Task: estimate the HSE result for vanadium incorporated on the aluminum sublattice in sapphire (aluminum(III) oxide) (remark: this method missed its lab check on levels).
Answer: ZPL energy for hole capture by the -1 charge state 5.09 eV, relaxation energy for hole capture in charge state -1 1.10 eV, mean energy of the phonons coupled to hole capture by a centre of charge -1 93 meV, lower limit on the Huang–Rhys factor for hole capture by a center of charge -1 11.9, classical nonradiative hole-trapping barrier (defect charge -1 before capture) 3.61 eV and photoluminescence peak energy for radiative recombination of a valence-band hole with the defect in charge state -1 3.99 eV

Task: estimate the DD-PBE0 on HSE06 geometries result for V_{Si} in diamond cubic elemental silicon (charge +1, spin 1/2, about D2d symmetry, nucleus: Si with 4 Si at 2.35 to 2.37 Å, 5.96 Å from the atom with the most spin, mean of 8 alike) (remark: the ground state is unsure; may not be the lowest state of this charge; not fully relaxed; not the lowest state that a search found; rough, as it's sensitive to the k-mesh; the isotropic part lacks core polarization).
Answer: ²⁹Si isotropic hf coupling (A_xx + A_yy + A_zz)/3 -3.26 MHz and A_dip(²⁹Si) (A∥ = A_iso + 2A_dip) -1.03 MHz